PBEsol on HSE06 geometries run on cubic GaAs, oxygen–tin complex (O_{As}–Sn_{Ga}), S = 1/2 center, net charge +1, symmetry ~C3v (remark: this charge is never the stable one) finished: summed spin population Σρ(As) = 0.44 electrons, summed spin population Σρ(Ga) = 0.17 electrons, summed spin population Σρ(O) = 0.09 electrons, summed spin population Σρ(Sn) = 0.31 electrons
DFT-HSE06 run on alpha-GaN, arsenic–fluorine complex (As_{N}–F_{N}), spin-1/2 center with charge +1 and roughly C1 symmetry (remark: this charge is never the stable one) finished: summed spin population Σρ(As) = 0.03 electrons, summed spin population Σρ(F) = 0.10 electrons, summed spin population Σρ(Ga) = 0.55 electrons, summed spin population Σρ(N) = 0.33 electrons